Computed values

GGA-PBE gives a sheet of SnReS2Se2 an avg. NN distance rNN of 2.478 Å, a geometric thickness (center to center of the outermost atoms) of 3.177 Å, a unit-cell parameter a of 3.398 Å, a b of 6.445 Å and a mean bond length between the Re site and its 6 nearest neighbours of 2.485 Å.